DFT results

Within r2SCAN, the (111) surface plane of iron monoaluminide (FeAl) [Pm-3m, no. 221] (Al atom 0.57 Å below the topmost atom on the Fe-terminated face of a relaxed 16.4 Å thick (1×1) slab, opposite face Al-terminated, cleaved between planes 0.82 Å apart) (remark: a lower, probably false magnetic state was set aside) is found to have an outward displacement from the bulk site of 0.00 Å, a lateral displacement from the bulk site of 0.00 Å, a Bader charge of 1.67 e and a shortest Al-Fe distance of 2.387 Å. Within r2SCAN, the (101) surface of Ti2N [P42/mnm] (anti-rutile-type structure, 15.5 Å slab, relaxed in the 1×1 cell, cut between atomic planes 1.05 Å apart, with Ti outermost on both sides, for the outermost Ti atom) (remark: r2SCAN probably overstates the clean faces' magnetism) is found to have an outward displacement from the bulk site of -0.20 Å, a lateral displacement from the bulk site of 0.12 Å, a Bader charge of 0.69 e, a shortest Ti-N distance of 2.009 Å and an atomic magnetic moment of 0.80 μB. The (111) surface plane of Cu-Pd compound CuPd [Pm-3m, no. 221] (relaxed 1×1 slab with Cu and Pd terminations, thickness 15.5 Å, interlayer spacing at the cut 0.86 Å, Pd-terminated surface, Cu at a depth of 0.78 Å from the outermost atom) was studied in r2SCAN, where its outward displacement from the bulk site equals -0.05 Å, its lateral displacement from the bulk site equals 0.00 Å, its Bader charge equals 0.22 e and its shortest Cu-Pd distance equals 2.543 Å. Within PBEsol, a kink in a ledge lying along [1-11] on the (110) surface plane of tungsten (W) [Im-3m, no. 229] (non-reconstructed (15 10 -3) vicinal slab, 10.0 Å kink separation, 8.8 Å terrace width, mean for 10-coordinate tungsten atoms counting bonds up to 3.28 Å) is found to have an outward displacement from the bulk site (normal to the vicinal surface) of -0.07 Å, a mean change in its bond lengths from the bulk of -1.3 % and a centre of its occupied d states (relative to the Fermi level) of -2.46 eV. The (110) surface plane of copper dialuminide (CuAl2) [I4/mcm, no. 140] (C16 structure, 16.9 Å slab, relaxed in the 1×1 cell, cut between atomic planes 1.35 Å apart, with 1 Al per cell outermost on one side and 2 Al per cell on the other, on the side cut with 2 Al per cell outermost, for the Al atom 1.36 Å below the outermost atom) was studied in r2SCAN, where its outward displacement from the bulk site equals -0.05 Å, its lateral displacement from the bulk site equals 0.00 Å, its Bader charge equals 1.15 e and its shortest Al-Cu distance equals 2.553 Å. Within PBEsol, the [1-12] step on the (110) surface of iridium (Ir) [Fm-3m, no. 225] (7-fold coordinated Ir atom (neighbors within 3.25 Å) on the stepped (7 5 -1) surface with 6.6 Å wide terraces and unreconstructed single-layer steps) is found to have an outward displacement from the bulk site (normal to the vicinal surface) of -0.14 Å, a mean change in its bond lengths from the bulk of -2.8 % and a centre of its occupied d states (relative to the Fermi level) of -3.01 eV. Within r2SCAN, the (111) surface plane of hafnium monocarbide (HfC) [Fm-3m, no. 225] (slab thickness 16.1 Å, 1×1 cell, relaxed, interplanar spacing at the cleavage plane 1.34 Å, terminations Hf and C, C side, outermost C site) (remark: r2SCAN probably overstates the clean faces' magnetism; may depend on the slab's thickness) is found to have an outward displacement from the bulk site of -0.76 Å, a lateral displacement from the bulk site of 1.89 Å, a Bader charge of -1.19 e, a shortest C-C distance of 1.91 Å and an atomic magnetic moment of 0.02 μB. Within r2SCAN, the (111) surface plane of indium(III) phosphide (InP) [F-43m, no. 216] (relaxed 1×1 slab with In and P terminations, thickness 20.5 Å, interlayer spacing at the cut 2.56 Å, P-terminated surface, In at a depth of 0.73 Å from the outermost atom) (remark: may depend on the slab's thickness) is found to have an outward displacement from the bulk site of 0.05 Å, a lateral displacement from the bulk site of 0.00 Å, a Bader charge of 0.94 e, a shortest In-P distance of 2.519 Å and an atomic magnetic moment of 0.00 μB. The (01-12) surface plane of Ir-Al compound IrAl3 [P6_3/mmc, no. 194] (Na3As-type, 16.0 Å thick, relaxed p(1×1) cell, d(cut) = 0.89 Å, Ir-Al mixed outer layer on both sides, Ir at 0.14 Å below the surface-most atom) was studied in r2SCAN, where its outward displacement from the bulk site equals -0.30 Å, its lateral displacement from the bulk site equals 0.10 Å, its Bader charge equals -4.16 e and its shortest Ir-Al distance equals 2.426 Å.